Compound	Symmetry	Case	Theory	Result
ZnHg₂CdS₄	Cm	-1.5% [100] uniaxial strain, lateral dimensions fixed	DFT-HSE06	⟨dNN⟩ 2.440 Å; minimum distance from Cd to its nearest neighbors 2.511 Å; longest Cd bond length in the first coordination shell 2.528 Å
Ru₃ScB₂	P6/mmm	same cell size and shape as LuRu₃B₂	DFT-r2SCAN	⟨dNN⟩ 2.313 Å; mean bond length between the Sc site and its 20 nearest neighbours 3.108 Å
Al₅Ir₃	P2/m	same cell size and shape as Ag₃Al₅	DFT-r2SCAN	⟨dNN⟩ 2.538 Å; mean bond length between the Ir site and its 12 nearest neighbours 2.784 Å
Zr₂HfSiC₄	P3m1	+1.5% equibiaxial strain in (112̄0), other strain components zero	DFT-r2SCAN	⟨dNN⟩ 2.090 Å; minimum distance from Si to its nearest neighbors 1.911 Å; longest Si bond length in the first coordination shell 2.123 Å